an N dangling bond (backed by two Si) with added F near the interface of Si3N4 on Si(001), 0.6 Å into the amorphous Si3N4 from interface 2
functional: HSE06
remark: one site in one model; the site was built around H, so may be tight; a lower structure may be missing; not checked against measurements
binding energy (positive if bound) relative to interstitial F 4.5 Å into the amorphous Si3N4 (Fermi level at the VBM of Si): -1.74 eV
binding energy (positive if bound) relative to interstitial F 4.5 Å into the amorphous Si3N4 (Fermi level at mid-gap of Si): -2.87 eV
binding energy (positive if bound) relative to interstitial F 4.5 Å into the amorphous Si3N4 (Fermi level at the CBM of Si): -4.00 eV